Simulation summary

compound, space group, case, method, remark, result
isolated Sb adatom on Rh(100), -, -, r2SCAN+rVV10, the program warned about an electronic state, energy change on exchange with a surface atom 1.367 eV
reactant adduct in the vapor-phase ligand-exchange step Hf(C₂H₅)₂F₂ + Zn(C₂H₅)₂ → Hf(C₂H₅)₃F + Zn(C₂H₅)F, -, spin singlet, PW6B95-D3(BJ)//ωB97X-D3(BJ), not checked against measurements, enthalpy at 298 K relative to the separated reactants -31.0 kJ/mol
"Si-N bond breaking by H2O, with assistance from NH₃, in the water-solvated Si(CH₂SiH₃)(OH)₂-NHSiH₃ cluster model of SiCN", -, "3 extra explicit H2O, [etchant] = 1 M, associative pathway", PBE0-D3(BJ)/SMD//B3LYP-D4, "this method missed its lab check; in ωB97M-V/SMD it lies below a neighboring minimum, so is no barrier from that side", "Gibbs energy of the third transition state relative to the separated reactants (Si-N breaks, 25 °C) 37.5 kJ/mol"
CW, P6̄m2, "tantalum at the tungsten position, Δμ_i ≤ 0 and vacancy E_f ≥ 0 as the only bounds on the rich limits, no limits from other compounds", DFT-r2SCAN, not checked against measurements, "solution energy (W-rich, Ta from bulk Ta) -0.20 eV; solution energy (C-rich, Ta from bulk Ta) -0.66 eV"
rutile TiO2, P42/mnm, "Au on Ti's site, net spin 0 μB at charge -1 and 1 μB at charge -2", r2SCAN + one-dimensional multiphonon theory with HSE06 coupling, "depends on the cell's size; a lower state was found; such values missed their lab check badly, and real capture can be far faster", direct multiphonon capture cross-section at 300 K (electron capture at charge -1) 8.2e-15 cm²
excess Ni atom in non-crystalline Y₂O₃, -, "charge state +1, E_F at midgap, averaged over the lowest-energy site of each cell", DD-PBE0 on r2SCAN geometries, not checked against measurements; a learned potential made the glass; the glass settled further in some cells, solution energy (against a free Ni atom) -3.32 eV
adsorbate-free Cu(100), -, "As atom (bonded to 3 H, and to Cu of the surface) of intact adsorbed AsH3, surface concentration Γ = 0.99 nm⁻²", PBEsol ΔSCF on r2SCAN+rVV10 geometries, not checked against measurements, "core-level As 3d5/2 binding-energy shift (relative to As bonded to 3 H in gaseous AsH3, after adding the adsorbate-free surface's work function) -1.54 eV"
gaseous SiF3(OSiH3), -, name: trifluoro(siloxy)silane, binary-encounter-Bethe (BEB) theory on G0W0 levels//ωB97X-D3(BJ), not checked against measurements, total electron-impact ionization cross section at 200 eV 9.16 Å²; total electron-impact ionization cross section at 500 eV 5.79 Å²; total electron-impact ionization cross section at 1000 eV 3.62 Å²
"SiHI₂ adsorbed on the Cl-precovered (8.5 nm⁻²), Co/Si-terminated CoSi(100) surface", -, simulation cell of 1.17 nm² in the surface plane, RPBE//rev-vdW-DF2, "the same calculation in rev-vdW-DF2 missed its lab check on clean surfaces; the surface itself rearranges; the layer rearranges into a higher form than its reference, and a lower one may exist", "formation energy (against HI(g), SiH4(g) and H2(g)) 1.43 eV; change in adsorption energy from the clean surface (positive if weaker) 3.91 eV"
a free-standing (101) film of 8 cation layers cut from polar orthorhombic (Pca21) ZrO2, -, "polar axis c, with 4 H2O taken up on each face and 1 × (H⁺ taken off on the positive face and H⁺ added on the negative face) per 37 Å² cell", r2SCAN on r2SCAN+rVV10 geometries, not checked against measurements; the bare film is only metastable, "energy change from the bare film (per cell, taking up H2O, negative if favorable) -11.127 eV"
ordered In₀.₅Ga₀.₅As, -, "primary knock-on indium atom, CuAu-ordered ZB, knock-on atom with 4 As neighbours, 144-atom box at 0 K, recoil direction [-0.52 -0.3 1], 24° off the nearest bond, undeflected path passing 1.1 Å from the As atom 2.4 Å ahead, single 17.2 eV recoil run", r2SCAN molecular dynamics, -, kinetic energy of the struck atom (at 7.21 fs) 16.35 eV; kinetic energy of the struck atom (at 11.55 fs) 14.74 eV; kinetic energy of the struck atom (at 16.17 fs) 12.04 eV; kinetic energy of the struck atom (at 24.32 fs) 7.18 eV; kinetic energy of the struck atom (at 33.14 fs) 5.39 eV; kinetic energy of the struck atom (at 50.62 fs) 4.41 eV
CoCp(CO)2 adsorbed on bare bixbyite In2O3(111), -, "molecular adsorbate, areal density 0.56 nm⁻²", r2SCAN+rVV10, -, deformation energy of the surface 0.10 eV; deformation energy of the adsorbate 0.08 eV; interaction energy of the deformed adsorbate and surface -1.49 eV; nonlocal dispersion term of the adsorption energy -0.53 eV